Calculated properties

tetragonal Ca2Ni3RhP4 (P-4m2, no. 115) by DFT-r2SCAN → Ca 3d partial density of states at the Fermi level per eV per Ca atom 0.27, Ni 3d partial density of states at the Fermi level per eV per Ni atom 0.61, Rh 4d partial density of states at the Fermi level per eV per Rh atom 0.90, P 3p partial density of states at the Fermi level per eV per P atom 0.40
tetragonal Y2FeGa (P4/mmm, no. 123) by DFT-r2SCAN → Y 4d partial density of states at the Fermi level per eV per Y atom 0.59, Fe 3d partial density of states at the Fermi level per eV per Fe atom 1.33, Ga 4s partial density of states at the Fermi level per eV per Ga atom 0.022, Ga 4p partial density of states at the Fermi level per eV per Ga atom 0.39
tetragonal V4CoIr4 (I4/mmm, no. 139) by DFT-r2SCAN → V 3d partial density of states at the Fermi level per eV per V atom 1.09, Co 3d partial density of states at the Fermi level per eV per Co atom 0.47, Ir 5d partial density of states at the Fermi level per eV per Ir atom 0.32
rhombohedral Pu2Ir3Al (R-3m, no. 166) by DFT-r2SCAN → Pu 6d partial density of states at the Fermi level per eV per Pu atom 0.30, Pu 5f partial density of states at the Fermi level per eV per Pu atom 1.68, Ir 5d partial density of states at the Fermi level per eV per Ir atom 0.37, Al 3p partial density of states at the Fermi level per eV per Al atom 0.20
Ti2Pd5Pt (Pbam) by DFT-r2SCAN → Ti 3d partial density of states at the Fermi level per eV per Ti atom 0.84, Pd 4d partial density of states at the Fermi level per eV per Pd atom 0.065, Pt 5d partial density of states at the Fermi level per eV per Pt atom 0.059
orthorhombic ZrPdZn2 (Pmmn, no. 59) by DFT-r2SCAN → Zr 4d partial density of states at the Fermi level per eV per Zr atom 0.63, Pd 4d partial density of states at the Fermi level per eV per Pd atom 0.20, Zn 3d partial density of states at the Fermi level per eV per Zn atom 0.007
Mg6Cu2Zn (Immm) by DFT-r2SCAN → Cu 3d partial density of states at the Fermi level per eV per Cu atom 0.047, Zn 3d partial density of states at the Fermi level per eV per Zn atom 0.004
tetragonal Y2FeAuC (P4/mmm, no. 123) by DFT-r2SCAN → Y 4d partial density of states at the Fermi level per eV per Y atom 0.43, Fe 3d partial density of states at the Fermi level per eV per Fe atom 0.31, Au 5d partial density of states at the Fermi level per eV per Au atom 0.055, C 2p partial density of states at the Fermi level per eV per C atom 0.061